{"formula": "rutile-type magnesium hydride", "xc": "r2SCAN", "shear modulus G [GPa]": 38, "Young's modulus (Y) [GPa]": 92}
{"formula": "rhombohedral BaHfB2O6", "sg": "R-3", "xc": "r2SCAN", "shear modulus G [GPa]": 43, "Young's modulus (Y) [GPa]": 113}
{"formula": "orthorhombic Ba2OI2", "sg": "Ibam", "xc": "r²SCAN+rVV10", "shear modulus G [GPa]": 11, "Young's modulus (Y) [GPa]": 28}
{"formula": "Na3TaO4", "sg": "P2/c", "xc": "r2SCAN", "shear modulus G [GPa]": 52, "Young's modulus (Y) [GPa]": 129}
{"formula": "2H-CuYO2", "sg": "P6_3/mmc", "xc": "r2SCAN", "shear modulus G [GPa]": 36, "Young's modulus (Y) [GPa]": 99}
{"formula": "tetragonal Pt2ErB2C", "sg": "I4/mmm", "xc": "r2SCAN", "shear modulus G [GPa]": 87, "Young's modulus (Y) [GPa]": 232}
{"formula": "κ-AlCo3C", "sg": "Pm-3m", "xc": "r2SCAN", "shear modulus G [GPa]": 122, "Young's modulus (Y) [GPa]": 310}
{"formula": "tetragonal lutetium pyrogermanate", "sg": "P4_12_12", "xc": "r2SCAN", "shear modulus G [GPa]": 69, "Young's modulus (Y) [GPa]": 180}
{"formula": "hexagonal Lu3LiSiS7", "sg": "P6_3", "xc": "r²SCAN+rVV10", "shear modulus G [GPa]": 39.7, "Young's modulus (Y) [GPa]": 101}
{"formula": "orthorhombic Al2DyLa5", "sg": "Amm2", "xc": "PBEsol", "shear modulus G [GPa]": 22, "Young's modulus (Y) [GPa]": 57}
{"formula": "tetragonal AuSrSi3", "sg": "I4mm", "xc": "r2SCAN", "shear modulus G [GPa]": 46, "Young's modulus (Y) [GPa]": 119}
{"formula": "corundum-type In2O3", "sg": "R-3c", "expt.": "In2O3 (phase not stated): Young's modulus 160.03 GPa (film, 298 K, crystallised by plasma bombardment at -800 V bias, on glass, 30 nm indentation depth, nanoindentation)", "xc": "r2SCAN", "shear modulus G [GPa]": 68, "Young's modulus (Y) [GPa]": 182}
{"formula": "trigonal CuLuSe2", "sg": "P3m1", "xc": "r²SCAN+rVV10", "shear modulus G [GPa]": 32, "Young's modulus (Y) [GPa]": 83}
{"formula": "BaCa5I6F6", "sg": "Pmm2", "xc": "vdW-DF3-opt2", "shear modulus G [GPa]": 16.8, "Young's modulus (Y) [GPa]": 41.6}
{"formula": "orthorhombic SrKSb", "sg": "Pnma", "xc": "r²SCAN+rVV10", "shear modulus G [GPa]": 11.1, "Young's modulus (Y) [GPa]": 28.5}
{"formula": "hexagonal BaScO4B", "sg": "P-6", "xc": "r2SCAN", "shear modulus G [GPa]": 39.1, "Young's modulus (Y) [GPa]": 104}
{"formula": "cubic Sn3PbTe4", "sg": "Pm-3m", "xc": "r2SCAN", "shear modulus G [GPa]": 29, "Young's modulus (Y) [GPa]": 72}
{"formula": "orthorhombic yttrium iodide", "sg": "Cmcm", "xc": "r²SCAN+rVV10", "shear modulus G [GPa]": 10.5, "Young's modulus (Y) [GPa]": 26.9}
{"formula": "monoclinic Li8B18O", "sg": "C2/m", "xc": "r2SCAN", "shear modulus G [GPa]": 77, "Young's modulus (Y) [GPa]": 193}
{"formula": "cubic SnInIr", "sg": "F-43m", "xc": "r2SCAN", "shear modulus G [GPa]": 37, "Young's modulus (Y) [GPa]": 101}
{"formula": "monoclinic Li4BH4Cl3", "sg": "Cc", "xc": "r2SCAN", "shear modulus G [GPa]": 8.9, "Young's modulus (Y) [GPa]": 23.6}
{"formula": "orthorhombic Fe2ThB6", "sg": "Immm", "case": "NM calculation", "xc": "r2SCAN", "shear modulus G [GPa]": 195, "Young's modulus (Y) [GPa]": 467}
{"formula": "monoclinic GeF3", "sg": "P2_1/c", "xc": "r2SCAN", "shear modulus G [GPa]": 10, "Young's modulus (Y) [GPa]": 26}
{"formula": "trigonal Ca2LiN", "sg": "P-3m1", "xc": "r2SCAN", "shear modulus G [GPa]": 13.3, "Young's modulus (Y) [GPa]": 34}